Calculated properties

Crystal, Symmetry, Case, Theory, Remark, Result, measured
TiTaNi₂Al₂Si₂, Pmm2, -, HSE12, -, computed E_gap 0.00 eV, -
LaCrS₃(010) surface, Pnma, slab thickness = 5.7 Å, DFT-HSE06, -, mean distance to the closest neighbouring atom 2.403 Å; film thickness (nucleus to nucleus) 5.638 Å; smallest interatomic separation 2.244 Å, -
AlB2-type thorium disilicide, -, -, DFT (LDA), -, density of states N(E) averaged over approximately EF ± 0.2 eV 0.539 states/eV per atom; average electron speed at the Fermi level 5.981 10⁵ m/s, -
SrCaGe(101̄0) surface, P6̄2m, slab thickness = 13.9 Å, DFT-r2SCAN, doubtful, E_vac − EF 2.22 eV, -
monoclinic lanthanum tantalate, -, "cadmium replacing lanthanum (Cd_La), substitution level 1/4", DFT (LDA), -, total magnetization of the cell 0.999 μB; largest local spin magnetic moment μ_spin 0.368 μB, -
In₄NAs₃, P4̄m2, "phosphorus replacing nitrogen (P_N), substitution level 1/4", DFT-PBEsol, -, substitution energy E_sub -1.49 eV, -
Sc₂Ag₃, I4/mmm, -, DFT-r2SCAN, -, V/N 19.1 A^3/atom, -
MgAg₂GeTe₄(100) surface, I4̄2m, slab thickness = 6.3 Å, DFT-PBEsol, -, surface energy per unit area 0.20 J/m², -
MnFeS₃(010) surface, P2₁/m, slab thickness = 11.3 Å, DFT-HSE06, -, computed E_gap 0.00 eV, -
α′-CoFe, -, "arsenic replacing iron (As_Fe), substitution level 1/16", PBEsol+DMFT, -, largest persistent d-electron local moment in the paramagnet 2.466 μB; highest instantaneous on-site magnetic moment of the d electrons 2.712 μB, -
HfTiZr₂S₈, C2, -, LC-ωPBE, -, computed E_gap 6.25 eV, -
MgTaNi₂, P4/mmm, -, DFT-r2SCAN, -, a 3.083 Å; unit-cell edge length c 6.230 Å; density 9.048 g/cm³; mean distance to the closest neighbouring atom 2.617 Å; smallest interatomic separation 2.548 Å, -
CsAuC₂(110) surface, P4/mmm, slab thickness = 10.0 Å, HSEsol, -, computed minimum vertical band gap 2.711 eV, -
Ti₂NbZn, I4/mmm, -, DFT-r2SCAN, -, density of states N(E) averaged over approximately EF ± 0.2 eV 0.999 states/eV per atom; average electron speed at the Fermi level 2.916 10⁵ m/s, -
Y₄Ir₄Ga, C2/m, "neutral yttrium vacancy defect (Vac_Y) (7-fold site), 27-atom simulation cell, with respect to the elemental phases", DFT-PBEsol, -, E_form 4.05 eV, -
zinc(II) oxide(112̄0) surface, R3m, slab thickness = 6.4 Å, DFT-HSE06, -, computed E_gap 3.01 eV, "bulk ZnO (phase not stated): band gap = 3.4 eV (bulk, experimental value)"